Computed values

Formula  Case  Functional  Result
hydroxylated monoclinic HfO2(-111), with 2.3 terminal OH and 2.3 bridging OH per nm²  surface O atom (bonded to 3 Hf, and to Zn of the adsorbate; 1.4 Å below the adsorbate-free surface's top heavy atom) beside intact adsorbed ZnMe2, coverage 0.76 per nm²  r2SCAN on r2SCAN+rVV10 geometries  net Bader charge of the oxygen atom in the ground state -1.35 e; Bader charge of O with the core hole (hole charge included) -0.83 e
bare h-La₂O₃(0001)  surface O atom (bonded to 3 La, and to Hf of the adsorbate; 0.5 Å above the adsorbate-free surface's top heavy atom) beside intact adsorbed HfCp(NMe2)3, areal coverage of 0.83 per square nanometer  r2SCAN on r2SCAN+rVV10 geometries  net Bader charge of the oxygen atom in the ground state -1.34 e